{"compound": "CoNaCsCl4", "space_group": "P2_1/m", "method": "r2SCAN+U+rVV10", "hole mass (along b) [m_e]": 11, "hole mass (along a) [m_e]": 19}
{"compound": "RbH2SeI", "space_group": "Pmma", "method": "r2SCAN+rVV10", "mean Bader charge (Rb) [e]": 0.84, "mean Bader charge (H) [e]": -0.05, "mean Bader charge (Se) [e]": 0.00, "mean Bader charge (I) [e]": -0.73}
{"compound": "Mn6Mo2P3", "space_group": "Pmmn", "method": "DFT-r2SCAN", "states at the Fermi level per eV per atom of its element (Mo 4d)": 0.77, "states at the Fermi level per eV per atom of its element (Mn 3d)": 0.64, "states at the Fermi level per eV per atom of its element (P 3p)": 0.12}
{"compound": "In4I4Br", "space_group": "C2/m", "method": "r2SCAN+rVV10", "interband ε2 (0.5 eV)": 14, "interband ε2 (0.75 eV)": 8.5, "interband ε2 (1 eV)": 2.5, "interband ε2 (1.25 eV)": 0.75, "interband ε2 (1.5 eV)": 0.28, "interband ε2 (2 eV)": 0.66}
{"compound": "GaFe2Zr6", "space_group": "Immm", "method": "DFT-r2SCAN", "magnetic moment [μB/atom]": 0.05}
{"compound": "EuB3O6", "space_group": "C2/c", "method": "DFT-r2SCAN", "remark": "elastically unstable", "elastic constant (C46) [GPa]": 39.7}
{"compound": "Sc3GeN", "space_group": "Cmcm", "method": "DFT-r2SCAN", "electrons outside the atoms per formula unit": 0.20}
{"compound": "C14H9BrOS", "space_group": "P2_1", "method": "r2SCAN+rVV10", "nearest neighbours (C–H) [Å]": 1.08, "nearest neighbours (C–O) [Å]": 1.37, "nearest neighbours (C–C) [Å]": 1.38, "nearest neighbours (C–S) [Å]": 1.76, "nearest neighbours (C–Br) [Å]": 1.90}
{"compound": "ZnRu2Y2", "space_group": "Immm", "system": "99Ru Mössbauer resonance", "method": "DFT-r2SCAN", "isomer shift against Ru metal (Ru) [mm/s]": 0.13, "quadrupole coupling (Ru) [mm/s]": 0.32, "field gradient Vzz (Ru) [×10²¹ V/m²]": 4.09, "field gradient's asymmetry (Ru)": 0.76}
{"compound": "RbDy(SO4)2 (rubidium dysprosium sulfate)", "space_group": "Pnna", "method": "DFT-r2SCAN", "shear modulus [GPa]": 23.7, "Young's modulus [GPa]": 59.3, "Poisson ratio": 0.25, "density [g/cm³]": 4.43, "hydrostatic bulk modulus [GPa]": 35.6, "universal anisotropy index": 1.8}
{"compound": "ZnHgSrF6", "space_group": "P-31c", "method": "DFT-r2SCAN", "mean Bader charge (Sr) [e]": 1.75, "mean Bader charge (Hg) [e]": 1.32, "mean Bader charge (Zn) [e]": 1.51, "mean Bader charge (F) [e]": -0.76}
{"compound": "V2CrO4", "space_group": "I4_1/a", "method": "r2SCAN+U", "formation energy [eV/atom]": -2.27}